CuAgPS₄ (space group I4̄, no. 82), -4.5% equibiaxial strain in (001), other strain components zero by PBEsol → lowest optical phonon frequency at Γ (imaginary shown as negative) 64.44 cm-1
CsCaCO3F (space group P-6m2) by PBEsol → electron band mass 0.51 mₑ
In₃PdIr₂ (space group P4/mmm, no. 123) by AM05 → density of electronic states g(E) within roughly 0.4 eV on either side of the Fermi level 0.298 states/eV per atom
Ti₄AsN₂S (space group P6̄m2, no. 187) by r2SCAN → electron-phonon resistivity at 300 K 23.8 μΩ-cm
Ti₂Te₃ (space group R3̄m, no. 166) by r2SCAN → density of electronic states g(E) within roughly 0.2 eV on either side of the Fermi level 0.773 states/eV per atom, spin polarization near the Fermi level 93.28 %, maximum site-projected spin moment 0.977 Bohr magnetons
aluminum sulfide (Al₂S₃) (space group Cc, no. 9) by PET-OMAD-S+D3(BJ) (machine-learned potential) → E_f -1.13 eV/atom; vs lab value: Al2S3 (P61): formation enthalpy = -172.9 kcal/mol (298 K, combustion microbomb calorimetry)
BiInS₃ (space group Cmc2₁, no. 36) by optB88-vdW → electron band mass 0.35 mₑ
Tl₂SBr₃Cl₃ (space group Fmm2, no. 42) by r2SCAN → calculated energy band gap 1.79 eV
PtAgKF₆ (space group P312, no. 149), keeping the RbAgPtF₆ lattice by LDA → calculated smallest valence-to-conduction band gap at the same k-point 2.018 eV
Cu₂MoMg (space group P4/mmm, no. 123) by LAK (remark: doubtful: it includes the strain energy of another functional's geometry) → E_f 0.17 eV/atom
ScYLa₂O₈ (space group Cm, no. 8) by PBEsol → static dielectric constant 17.6
SnY₂Se (space group R3̄m, no. 166) by PET-OMat-S (machine-learned potential) → elastic constant C44 48.11 GPa, Hill-averaged Poisson ratio 0.300, polycrystalline longitudinal sound velocity 4.073 km/s, isotropic aggregate VS 2.177 km/s, θD^el 240.3 K